Calculations on KTmO2 (space group R-3m) with DFT-HSE06 (remark: 4f levels left out) yield a theoretical bandgap energy of 5.66 eV. Calculations on Ti2Nb2In (space group P4/nmm) with r2SCAN with the coupling to phonons yield a r2SCAN Sommerfeld coefficient of 22.77 mJ/(mol K²). With DFT-r2SCAN, we obtain for Ca2GaAlO5 (space group Ima2) a magnetic moment of 0.00 Bohr magnetons per atom. With Boltzmann equation in r2SCAN, with K's mass set to 7, we obtain for KVMo2Se6 (space group P-62m) (temperature: 300, mass of: K, mass: 7.0) a relative coherence contribution to the lattice thermal conductivity at 300 K (BTE, r2SCAN, one element's mass changed) of 1.29 %, a four-phonon contribution to the total scattering rate of heat-carrying phonons at 300 K with one element's mass modified (BTE, r2SCAN) of 5.6 %, a mean free path above which phonons carry half of the heat at 300 K (Boltzmann transport equation, r²SCAN, altered mass for one element) of 95.9 nm, a lattice thermal conductivity along the a axis at 300 K from the Boltzmann transport equation in r2SCAN with the atomic mass of one element changed of 20.97 W m⁻¹ K⁻¹, a b-direction κph at 300 K from the Peierls–Boltzmann equation at the r²SCAN level, with one element assigned a different atomic mass of 20.97 W m⁻¹ K⁻¹ and a lattice thermal conductivity along the c axis at 300 K (BTE, r2SCAN, one element's mass modified) of 1.04 W m⁻¹ K⁻¹. Calculations on the (20-1) InGa2Al2Sb5 surface (space group C2) with DFT-r2SCAN yield a surface energy per unit area of 0.57 J/m2. Calculations on Ti6O11 (space group P1) with r2SCAN+U yield a D_calc of 4.24 g/cm^3 and a ΔE vs. competing phases of 3 meV/atom. With DFT-r2SCAN, we obtain for K3Bi3Ti4V2O18 (space group P2) a wavenumber of the lowest optical phonon at the Γ point of 72 1/cm. Calculations on La2CuAlO6 (space group R-3) with r2SCANh yield a V/N of 11.2 Å³ per atom. With DFT-r2SCAN, we obtain for LaScO3 (space group I4/mcm) an electronic dielectric constant of 4.78, a wavenumber of the lowest optical phonon at the Γ point of -158 1/cm and a maximum zone-center phonon frequency with LO-TO splitting of 745 1/cm. With r2SCAN+rVV10, we obtain for the (2-10) HfGe4S6 surface (space group P-1) a surface energy per unit area of 0.27 J/m2. With DFT-r2SCAN, we obtain for Mn3Al (space group I4/mmm) a V/N of 13.4 Å³ per atom. With r2SCAN, from the optical spectrum, we obtain for Mg3TiO3N (space group P4/mmm) a free-carrier plasma frequency ωp of 3.32 eV.